At the HSE06 ΔSCF on r2SCAN+rVV10 geometries level, a surface O atom (bonded to H and Si, and to Al of the adsorbate; donating an H bond to O; level with the adsorbate-free surface's top heavy atom) beside intact adsorbed Al2Cl6 on α-cristobalite SiO2(101) with 4.9 Q³ silanols/nm² (coverage 0.61 per nm²) (remark: its lab check passed, but had no case like this; partly dissociated, with a bond stretched by over 18%; at best metastable, as a reacted form is lower) shows a core-level O 1s binding energy (from the vacuum level of the adsorbate-free surface, calibrated to one measured line) of 540.40 eV and a core-level O 1s binding-energy shift (relative to the substrate's own line) of 2.45 eV.